tetragonal Ag4LuZn2 (space group I4/mmm) by r2SCAN => net magnetization 0.00 μ_B/atom
tetragonal LaSe4Tl (space group P4/nbm) by r2SCAN => net magnetization 0.00 μ_B/atom
trigonal Al4H3Si4Sr4 (space group P3m1) by PBEsol => net magnetization 0.00 μ_B/atom
tetragonal Cs2I6Ni (space group I4/mmm) by r2SCAN+rVV10 => net magnetization 0.00 μ_B/atom
NiCu6H2 (space group R-3m) by r2SCAN => net magnetization 0.00 μ_B/atom
orthorhombic LuZn2 (space group Imma) by r2SCAN => net magnetization 0.00 μ_B/atom
hexagonal BNi6Si2 (space group P-62m) by r2SCAN => net magnetization 0.00 μ_B/atom
orthorhombic Cd2F2O4W (space group Fmm2) by r2SCAN+rVV10 => net magnetization 0.00 μ_B/atom
trigonal As2KNaZn2 (space group P-3m1) by r2SCAN => net magnetization 0.00 μ_B/atom
tetragonal AsFRaZn (space group P4/nmm) by r2SCAN+rVV10 => net magnetization 0.00 μ_B/atom
triclinic F12Hg6OSb2 (space group P1) by r2SCAN => net magnetization 0.00 μ_B/atom
2H-Se2W (space group P63/mmc) by optB86b-vdW => net magnetization 0.00 μ_B/atom
tetragonal CoTa2 (space group I4/mcm) by r2SCAN+rVV10 => net magnetization 0.00 μ_B/atom
HfZr2Ga2 (space group P4/mbm) by r2SCAN (remark: the magnetic order is undecided) => net magnetization 0.21 μ_B/atom
tetragonal CuIn2Mg3 (space group P4/mmm) by r2SCAN => net magnetization 0.00 μ_B/atom
tetragonal F2OTi (space group P4/mmm) by optB86b-vdW => net magnetization 0.00 μ_B/atom